Calculated properties

1. Nb8Au (I4/mmm), (110) surface, 6.8 Å film: HSE06 (remark: doubtful: it includes the strain energy of another functional's geometry) surface formation energy 2.78 J m⁻²
2. LaScPt2Ge2 (P-3m1), (11-20) surface, 8.7 Å film: PBEsol surface formation energy 1.59 J m⁻²
3. SrLaNiO4 (I4mm), (100) surface, 9.5 Å film: AM05 (remark: doubtful: it includes the strain energy of another functional's geometry) surface formation energy 1.27 J m⁻²
4. Fe$_{2}$Pd$_{3}$Au (P4/mmm), (110) slab, 3.9 Å film: HSE06 (remark: doubtful: it includes the strain energy of another functional's geometry) surface formation energy 1.41 J m⁻²